Relaxed structures from a DFT study of the Zn vacancy at the threading edge (a-type) dislocation in ZnO (P63mc)

They can include metastable forms and reference structures, such as a clean host or a free molecule. Learned potentials proposed many of the starting structures, and made any amorphous part.

The defect in the dipole's cell (O340Zn339, charge -2), relaxed in r2SCAN:
679
Lattice="27.3351 0 0 1.646 28.0585 -0.0001 0 0 10.4225" pbc="T T T"
Zn 5.8 0.536 0.003
Zn 12.63 0.634 0.004
Zn 9.23 0.666 0.006
Zn 7.49 3.318 -0.001
Zn 14.369 3.252 -0.001
Zn 10.927 3.438 0.004
Zn 15.197 8.847 0.001
Zn 9.403 9.242 0.016
Zn 12.319 9.179 0.026
Zn 7.788 11.997 0.004
Zn 13.951 11.953 0.006
Zn 10.885 12.112 0.02
Zn 9.31 14.924 0.014
Zn 12.447 14.913 0.015
Zn 7.717 17.719 0.007
Zn 14.026 17.709 0.009
Zn 10.874 17.763 0.015
Zn 9.255 20.547 0.009
Zn 12.487 20.547 0.01
Zn 15.695 20.478 0
Zn 7.511 23.237 -0.001
Zn 10.873 23.287 0.005
Zn 14.225 23.252 0.001
Zn 9.178 25.975 0.004
Zn 12.571 25.996 0.005
O 23.073 17.038 1.82
O 25.986 17.03 1.819
O 27.163 20.15 1.811
O 21.877 20.16 1.815
O 22.987 11.273 1.947
O 26.094 11.273 1.946
O 24.535 14.077 1.906
O 21.507 14.248 1.919
O 27.564 14.246 1.917
O 3.224 14.538 1.94
O 18.51 14.526 1.943
O 1.608 17.358 1.909
O 20.115 17.36 1.912
O 4.631 17.581 1.949
O 2.903 20.354 1.934
O 18.807 20.363 1.937
O 24.509 22.761 1.879
O 19.479 0.25 1.985
O 22.86 0.171 1.982
O 26.245 0.197 1.983
O 2.347 0.33 1.988
O 16.056 0.433 1.992
O 5.802 0.516 1.995
O 12.627 0.63 2.002
O 9.231 0.659 2.003
O 0.603 2.938 1.987
O 21.182 2.914 1.987
O 24.552 2.883 1.986
O 17.797 3.03 1.991
O 4.032 3.081 1.991
O 14.371 3.238 2
O 7.486 3.295 2.002
O 10.928 3.458 2.017
O 22.888 5.624 1.982
O 26.222 5.629 1.982
O 2.241 5.717 1.983
O 19.554 5.702 1.985
O 5.638 5.896 1.988
O 16.192 5.86 1.99
O 12.755 6.144 2.007
O 9.101 6.211 2.007
O 24.547 8.417 1.968
O 21.363 8.474 1.97
O 27.735 8.478 1.968
O 3.536 8.65 1.971
O 18.23 8.634 1.973
O 6.571 8.89 1.968
O 15.185 8.851 1.973
O 12.339 9.227 1.968
O 9.404 9.277 1.957
O 19.921 11.448 1.955
O 1.825 11.454 1.954
O 4.834 11.711 1.961
O 16.909 11.686 1.964
O 7.785 12.009 1.962
O 13.96 11.972 1.967
O 10.886 12.125 1.974
O 6.222 14.786 1.961
O 15.516 14.761 1.963
O 9.311 14.925 1.975
O 12.446 14.916 1.977
O 17.097 17.57 1.951
O 7.726 17.717 1.971
O 14.017 17.709 1.973
O 10.875 17.76 1.979
O 6.054 20.471 1.964
O 9.261 20.538 1.977
O 12.48 20.54 1.978
O 15.675 20.475 1.966
O 21.016 22.893 1.969
O 28.011 22.869 1.967
O 4.137 23.092 1.966
O 17.576 23.125 1.969
O 7.522 23.223 1.98
O 14.215 23.242 1.983
O 10.873 23.274 1.986
O 22.817 25.528 1.974
O 26.198 25.508 1.973
O 2.304 25.643 1.977
O 19.388 25.7 1.98
O 5.761 25.828 1.984
O 15.957 25.898 1.988
O 9.181 25.961 1.992
O 12.568 25.986 1.994
Zn 24.527 15.933 2.491
Zn 21.504 16.119 2.528
Zn 27.557 16.116 2.526
Zn 23.153 18.846 2.471
Zn 25.891 18.836 2.472
Zn 1.403 19.231 2.517
Zn 20.305 19.234 2.52
Zn 2.427 22.169 2.549
Zn 22.86 2.039 2.603
Zn 19.467 2.123 2.605
Zn 26.254 2.069 2.604
Zn 2.346 2.206 2.607
Zn 16.042 2.314 2.609
Zn 5.802 2.398 2.612
Zn 12.606 2.522 2.615
Zn 9.239 2.551 2.616
Zn 0.581 4.809 2.608
Zn 21.205 4.783 2.608
Zn 24.555 4.752 2.608
Zn 17.842 4.901 2.61
Zn 3.974 4.953 2.609
Zn 14.425 5.111 2.616
Zn 7.424 5.169 2.617
Zn 10.923 5.364 2.621
Zn 22.94 7.491 2.609
Zn 26.157 7.496 2.608
Zn 2.017 7.576 2.609
Zn 19.751 7.561 2.611
Zn 5.138 7.716 2.611
Zn 16.633 7.691 2.613
Zn 8.143 7.914 2.614
Zn 13.612 7.872 2.618
Zn 21.402 10.337 2.6
Zn 24.541 10.282 2.596
Zn 27.681 10.342 2.598
Zn 3.415 10.512 2.601
Zn 18.337 10.497 2.603
Zn 6.418 10.744 2.603
Zn 15.33 10.709 2.605
Zn 9.362 11.106 2.626
Zn 12.382 11.063 2.63
Zn 22.969 13.133 2.573
Zn 26.1 13.133 2.572
Zn 1.816 13.322 2.577
Zn 19.924 13.316 2.579
Zn 4.804 13.577 2.591
Zn 16.936 13.554 2.593
Zn 13.937 13.82 2.616
Zn 7.803 13.855 2.615
Zn 10.876 13.965 2.628
Zn 3.181 16.408 2.572
Zn 18.548 16.398 2.574
Zn 6.209 16.643 2.602
Zn 15.523 16.62 2.603
Zn 9.308 16.779 2.619
Zn 12.435 16.77 2.62
Zn 4.492 19.441 2.583
Zn 17.227 19.43 2.586
Zn 7.665 19.578 2.604
Zn 10.871 19.621 2.612
Zn 14.07 19.569 2.605
Zn 26.157 21.739 2.551
Zn 22.862 21.756 2.551
Zn 19.272 22.18 2.553
Zn 5.844 22.327 2.584
Zn 15.883 22.33 2.588
Zn 9.205 22.404 2.602
Zn 12.541 22.404 2.603
Zn 24.503 24.591 2.557
Zn 21.076 24.746 2.569
Zn 27.936 24.719 2.569
Zn 4.065 24.954 2.589
Zn 17.637 24.989 2.591
Zn 7.495 25.093 2.602
Zn 10.879 25.145 2.609
Zn 14.248 25.111 2.605
Zn 22.8 27.396 2.592
Zn 26.201 27.375 2.592
Zn 2.298 27.513 2.597
Zn 19.378 27.573 2.597
Zn 5.757 27.703 2.604
Zn 9.191 27.841 2.611
Zn 15.948 27.777 2.606
Zn 12.57 27.863 2.614
Zn 10.855 8.39 2.806
O 24.525 20.236 2.852
O 24.526 15.859 4.443
O 22.912 18.664 4.421
O 26.132 18.657 4.421
O 22.955 13.095 4.532
O 26.113 13.096 4.531
O 1.857 13.274 4.54
O 19.881 13.266 4.542
O 21.42 16.02 4.481
O 27.641 16.018 4.478
O 3.219 16.383 4.541
O 18.51 16.371 4.544
O 1.507 19.212 4.489
O 20.203 19.214 4.492
O 19.465 2.144 4.595
O 22.86 2.06 4.592
O 26.255 2.091 4.592
O 2.349 2.236 4.594
O 16.037 2.339 4.601
O 5.805 2.423 4.602
O 12.607 2.528 4.611
O 9.237 2.556 4.611
O 0.58 4.824 4.589
O 21.205 4.795 4.59
O 24.555 4.765 4.589
O 17.841 4.915 4.594
O 3.975 4.971 4.592
O 14.419 5.127 4.605
O 7.432 5.188 4.605
O 10.929 5.325 4.623
O 22.94 7.488 4.576
O 26.156 7.494 4.575
O 2.017 7.573 4.574
O 19.749 7.557 4.577
O 5.135 7.713 4.573
O 16.631 7.686 4.577
O 8.124 7.912 4.569
O 13.615 7.869 4.577
O 10.839 8.065 4.64
O 21.392 10.316 4.563
O 24.54 10.264 4.559
O 27.689 10.322 4.561
O 3.432 10.489 4.566
O 18.317 10.472 4.569
O 6.43 10.74 4.57
O 15.314 10.699 4.574
O 12.356 11.003 4.58
O 9.382 11.055 4.573
O 16.907 13.532 4.563
O 4.831 13.558 4.561
O 7.826 13.83 4.574
O 13.913 13.79 4.578
O 10.875 13.937 4.583
O 6.235 16.624 4.569
O 15.497 16.599 4.571
O 9.317 16.765 4.583
O 12.426 16.754 4.584
O 4.538 19.429 4.558
O 17.181 19.417 4.561
O 7.683 19.573 4.579
O 10.871 19.618 4.586
O 14.051 19.562 4.58
O 22.651 21.915 4.579
O 26.372 21.905 4.581
O 2.487 22.191 4.559
O 19.213 22.198 4.562
O 5.868 22.343 4.578
O 15.859 22.342 4.581
O 9.211 22.415 4.589
O 12.534 22.415 4.59
O 24.502 24.574 4.578
O 21.052 24.814 4.571
O 27.96 24.792 4.569
O 4.08 24.992 4.582
O 17.622 25.021 4.584
O 7.502 25.119 4.592
O 14.24 25.133 4.594
O 10.879 25.165 4.597
O 22.801 27.415 4.589
O 26.2 27.395 4.589
O 2.307 27.555 4.588
O 19.369 27.611 4.591
O 5.764 27.737 4.595
O 15.943 27.8 4.599
O 9.192 27.863 4.602
O 12.567 27.882 4.604
Zn 24.524 19.739 4.816
Zn 23.04 16.915 5.144
Zn 26.019 16.907 5.141
Zn 1.585 17.366 5.132
Zn 20.138 17.366 5.133
Zn 19.486 0.246 5.203
Zn 22.859 0.166 5.204
Zn 26.237 0.196 5.202
Zn 2.342 0.348 5.207
Zn 16.059 0.445 5.208
Zn 5.8 0.536 5.214
Zn 12.63 0.635 5.215
Zn 9.23 0.667 5.217
Zn 0.6 2.947 5.207
Zn 21.184 2.917 5.21
Zn 24.55 2.888 5.209
Zn 17.8 3.037 5.209
Zn 4.031 3.099 5.208
Zn 7.49 3.318 5.21
Zn 14.37 3.251 5.21
Zn 10.927 3.438 5.215
Zn 22.887 5.626 5.207
Zn 26.222 5.631 5.206
Zn 2.245 5.72 5.199
Zn 19.551 5.702 5.204
Zn 5.658 5.902 5.186
Zn 16.179 5.861 5.193
Zn 12.719 6.165 5.177
Zn 9.159 6.264 5.166
Zn 24.547 8.415 5.207
Zn 21.364 8.468 5.208
Zn 27.732 8.473 5.206
Zn 3.53 8.639 5.207
Zn 18.233 8.622 5.209
Zn 15.197 8.845 5.212
Zn 6.55 8.89 5.209
Zn 9.403 9.241 5.227
Zn 12.318 9.178 5.237
Zn 22.984 11.266 5.198
Zn 26.095 11.266 5.197
Zn 1.831 11.439 5.198
Zn 19.913 11.432 5.2
Zn 4.828 11.709 5.201
Zn 16.911 11.682 5.203
Zn 7.788 11.996 5.215
Zn 13.95 11.952 5.217
Zn 10.885 12.111 5.231
Zn 24.534 14.064 5.162
Zn 21.482 14.217 5.177
Zn 27.587 14.216 5.176
Zn 3.221 14.538 5.179
Zn 18.511 14.525 5.18
Zn 6.223 14.78 5.207
Zn 15.512 14.753 5.209
Zn 9.311 14.923 5.225
Zn 12.445 14.913 5.226
Zn 4.621 17.578 5.196
Zn 17.106 17.565 5.198
Zn 7.721 17.719 5.218
Zn 14.021 17.709 5.22
Zn 10.874 17.764 5.226
Zn 21.851 20.118 5.161
Zn 27.193 20.111 5.16
Zn 2.905 20.354 5.189
Zn 18.806 20.359 5.191
Zn 6.052 20.481 5.209
Zn 9.26 20.549 5.22
Zn 12.482 20.549 5.221
Zn 15.677 20.481 5.211
Zn 24.51 22.631 5.204
Zn 21.009 22.913 5.164
Zn 28.019 22.893 5.165
Zn 4.126 23.109 5.196
Zn 17.586 23.137 5.198
Zn 7.515 23.24 5.211
Zn 10.873 23.289 5.216
Zn 14.222 23.255 5.212
Zn 22.829 25.494 5.18
Zn 26.184 25.476 5.179
Zn 2.296 25.657 5.196
Zn 19.396 25.709 5.196
Zn 5.754 25.848 5.208
Zn 15.964 25.909 5.209
Zn 9.178 25.977 5.215
Zn 12.57 25.998 5.216
O 24.529 19.933 6.705
O 24.535 14.081 7.111
O 21.495 14.245 7.135
O 27.576 14.241 7.133
O 23.055 16.995 7.069
O 26.006 16.984 7.065
O 1.617 17.357 7.106
O 20.106 17.359 7.108
O 21.787 20.207 7.098
O 27.259 20.197 7.096
O 19.48 0.248 7.196
O 22.86 0.169 7.194
O 26.245 0.196 7.194
O 2.35 0.334 7.198
O 16.053 0.437 7.202
O 5.803 0.517 7.206
O 12.626 0.631 7.213
O 9.232 0.659 7.214
O 0.603 2.938 7.198
O 21.183 2.914 7.198
O 24.551 2.883 7.197
O 17.798 3.03 7.202
O 4.032 3.082 7.202
O 14.37 3.239 7.211
O 7.486 3.295 7.213
O 10.927 3.459 7.228
O 22.888 5.625 7.194
O 26.221 5.629 7.193
O 2.241 5.717 7.195
O 19.554 5.702 7.196
O 5.639 5.896 7.199
O 16.192 5.859 7.202
O 12.755 6.144 7.218
O 9.102 6.211 7.218
O 24.547 8.419 7.179
O 21.363 8.474 7.181
O 27.734 8.478 7.18
O 3.537 8.648 7.183
O 18.229 8.632 7.185
O 15.185 8.85 7.184
O 6.571 8.889 7.179
O 12.339 9.226 7.179
O 9.404 9.277 7.168
O 22.986 11.275 7.159
O 26.094 11.275 7.158
O 1.828 11.45 7.165
O 19.919 11.444 7.168
O 4.835 11.709 7.172
O 16.908 11.685 7.175
O 7.785 12.008 7.174
O 13.96 11.971 7.178
O 10.886 12.124 7.185
O 3.228 14.534 7.151
O 18.507 14.522 7.153
O 6.224 14.785 7.172
O 15.513 14.76 7.175
O 9.312 14.925 7.187
O 12.446 14.916 7.188
O 4.637 17.579 7.162
O 17.091 17.568 7.164
O 7.728 17.717 7.183
O 14.015 17.709 7.185
O 10.875 17.76 7.191
O 2.916 20.345 7.15
O 18.795 20.354 7.153
O 6.061 20.472 7.176
O 9.263 20.539 7.189
O 12.479 20.541 7.19
O 15.668 20.476 7.178
O 24.509 22.723 7.198
O 20.983 22.938 7.154
O 28.043 22.914 7.153
O 4.141 23.093 7.178
O 17.572 23.127 7.181
O 7.523 23.224 7.192
O 14.214 23.243 7.194
O 10.873 23.275 7.198
O 22.816 25.522 7.177
O 26.199 25.503 7.176
O 2.312 25.654 7.186
O 19.38 25.711 7.189
O 5.763 25.829 7.195
O 15.956 25.9 7.199
O 9.181 25.962 7.204
O 12.567 25.986 7.205
Zn 23.19 18.898 7.646
Zn 25.862 18.882 7.639
Zn 22.699 21.874 7.699
Zn 26.318 21.853 7.693
Zn 22.86 2.038 7.815
Zn 19.468 2.122 7.816
Zn 26.254 2.068 7.815
Zn 2.347 2.209 7.818
Zn 16.041 2.317 7.821
Zn 5.802 2.399 7.823
Zn 12.605 2.522 7.826
Zn 9.239 2.551 7.828
Zn 0.58 4.809 7.819
Zn 21.206 4.782 7.82
Zn 24.555 4.752 7.819
Zn 17.843 4.901 7.821
Zn 3.974 4.954 7.82
Zn 14.425 5.112 7.827
Zn 7.425 5.169 7.828
Zn 10.923 5.364 7.833
Zn 22.941 7.492 7.82
Zn 26.156 7.497 7.819
Zn 2.017 7.576 7.82
Zn 19.751 7.561 7.823
Zn 5.139 7.715 7.823
Zn 16.633 7.689 7.824
Zn 8.143 7.914 7.826
Zn 13.612 7.871 7.83
Zn 21.403 10.338 7.812
Zn 24.541 10.285 7.808
Zn 27.68 10.342 7.81
Zn 3.417 10.509 7.814
Zn 18.335 10.494 7.816
Zn 6.419 10.743 7.814
Zn 15.329 10.707 7.817
Zn 9.363 11.105 7.837
Zn 12.382 11.062 7.841
Zn 22.971 13.14 7.781
Zn 26.099 13.139 7.78
Zn 1.823 13.315 7.793
Zn 19.917 13.31 7.796
Zn 4.808 13.574 7.803
Zn 16.932 13.552 7.805
Zn 13.935 13.819 7.828
Zn 7.805 13.853 7.827
Zn 10.876 13.964 7.84
Zn 24.528 15.936 7.752
Zn 21.485 16.117 7.77
Zn 27.578 16.112 7.768
Zn 3.186 16.405 7.779
Zn 18.544 16.394 7.781
Zn 6.215 16.64 7.815
Zn 15.519 16.617 7.816
Zn 9.31 16.778 7.831
Zn 12.434 16.769 7.831
Zn 1.435 19.203 7.797
Zn 20.277 19.208 7.797
Zn 4.506 19.437 7.801
Zn 17.215 19.427 7.803
Zn 7.67 19.577 7.818
Zn 10.871 19.621 7.825
Zn 14.066 19.568 7.82
Zn 2.437 22.161 7.764
Zn 19.262 22.172 7.767
Zn 5.847 22.328 7.798
Zn 15.881 22.33 7.801
Zn 9.205 22.405 7.814
Zn 12.54 22.405 7.816
Zn 24.503 24.603 7.782
Zn 21.063 24.778 7.796
Zn 27.948 24.752 7.795
Zn 4.067 24.955 7.802
Zn 17.635 24.991 7.804
Zn 7.496 25.094 7.814
Zn 10.879 25.145 7.821
Zn 14.247 25.112 7.817
Zn 22.801 27.393 7.802
Zn 26.201 27.372 7.802
Zn 2.302 27.522 7.809
Zn 19.374 27.582 7.81
Zn 5.758 27.704 7.816
Zn 9.191 27.841 7.822
Zn 15.947 27.778 7.818
Zn 12.569 27.864 7.826
Zn 10.855 8.388 8.017
O 23.094 18.766 9.526
O 25.951 18.753 9.52
O 22.96 13.095 9.74
O 26.109 13.095 9.739
O 24.527 15.862 9.695
O 27.603 16.05 9.72
O 21.46 16.054 9.722
O 22.67 21.968 9.718
O 26.349 21.956 9.714
O 19.463 2.146 9.806
O 22.86 2.062 9.804
O 26.257 2.094 9.803
O 2.35 2.235 9.806
O 16.037 2.338 9.812
O 5.805 2.422 9.814
O 12.607 2.528 9.822
O 9.236 2.556 9.823
O 0.581 4.825 9.8
O 21.205 4.795 9.801
O 24.555 4.765 9.8
O 17.84 4.916 9.805
O 3.975 4.971 9.804
O 14.42 5.128 9.816
O 7.431 5.188 9.817
O 10.929 5.325 9.835
O 22.939 7.489 9.788
O 26.157 7.494 9.787
O 2.017 7.575 9.786
O 19.749 7.558 9.789
O 5.134 7.714 9.785
O 16.632 7.688 9.789
O 8.123 7.913 9.781
O 13.615 7.87 9.789
O 21.392 10.317 9.775
O 24.539 10.263 9.771
O 27.689 10.323 9.773
O 3.428 10.494 9.779
O 18.321 10.478 9.781
O 6.428 10.742 9.781
O 15.316 10.701 9.786
O 12.357 11.004 9.792
O 9.382 11.056 9.785
O 1.843 13.286 9.757
O 19.896 13.28 9.759
O 16.914 13.536 9.776
O 4.825 13.561 9.773
O 7.823 13.832 9.786
O 13.916 13.793 9.79
O 10.875 13.938 9.795
O 3.201 16.389 9.75
O 18.527 16.376 9.752
O 6.226 16.628 9.783
O 15.506 16.602 9.785
O 9.314 16.766 9.795
O 12.428 16.756 9.796
O 1.434 19.215 9.751
O 20.274 19.216 9.752
O 4.509 19.434 9.775
O 17.21 19.422 9.778
O 7.673 19.574 9.793
O 10.871 19.618 9.799
O 14.062 19.564 9.794
O 2.47 22.197 9.769
O 19.23 22.204 9.772
O 5.862 22.341 9.791
O 15.865 22.342 9.793
O 9.209 22.414 9.801
O 12.536 22.414 9.802
O 24.503 24.629 9.78
O 21.053 24.81 9.793
O 27.958 24.786 9.792
O 4.079 24.99 9.794
O 17.622 25.019 9.797
O 7.501 25.117 9.804
O 14.24 25.131 9.806
O 10.879 25.163 9.808
O 22.797 27.424 9.799
O 26.204 27.404 9.798
O 2.308 27.553 9.801
O 19.367 27.609 9.804
O 5.764 27.735 9.807
O 15.942 27.799 9.811
O 9.192 27.861 9.813
O 12.567 27.881 9.815
O 10.839 8.066 9.851
Zn 23.087 17.061 10.273
Zn 25.975 17.051 10.274
Zn 22.06 20.124 10.288
Zn 26.974 20.115 10.286
Zn 24.512 22.648 10.308
Zn 19.483 0.249 10.414
Zn 22.859 0.166 10.414
Zn 26.24 0.199 10.414
Zn 2.343 0.347 10.419
Zn 16.058 0.444 10.421
Zn 0.601 2.948 10.419
Zn 21.183 2.918 10.421
Zn 24.551 2.888 10.42
Zn 17.799 3.038 10.42
Zn 4.032 3.099 10.42
Zn 22.887 5.626 10.418
Zn 26.222 5.632 10.417
Zn 2.246 5.721 10.411
Zn 19.551 5.703 10.415
Zn 5.658 5.904 10.398
Zn 16.179 5.863 10.404
Zn 12.719 6.166 10.388
Zn 9.159 6.264 10.378
Zn 24.547 8.415 10.418
Zn 21.364 8.469 10.419
Zn 27.732 8.474 10.417
Zn 3.529 8.642 10.418
Zn 18.235 8.626 10.42
Zn 6.55 8.891 10.42
Zn 22.985 11.269 10.407
Zn 26.095 11.269 10.406
Zn 1.826 11.448 10.409
Zn 19.918 11.442 10.41
Zn 4.826 11.711 10.413
Zn 16.913 11.684 10.415
Zn 24.535 14.07 10.376
Zn 21.504 14.241 10.38
Zn 27.567 14.238 10.379
Zn 3.215 14.543 10.39
Zn 18.518 14.53 10.392
Zn 6.219 14.782 10.419
Zn 15.517 14.755 10.42
Zn 1.569 17.372 10.358
Zn 20.154 17.371 10.36
Zn 4.608 17.58 10.405
Zn 17.119 17.567 10.407
Zn 2.853 20.353 10.393
Zn 18.857 20.357 10.396
Zn 6.033 20.477 10.42
Zn 21.035 22.898 10.412
Zn 27.991 22.877 10.409
Zn 4.115 23.103 10.406
Zn 17.597 23.131 10.407
Zn 22.827 25.503 10.4
Zn 26.187 25.485 10.4
Zn 2.295 25.653 10.41
Zn 19.396 25.706 10.411
Zn 5.753 25.846 10.419
Zn 15.966 25.907 10.42
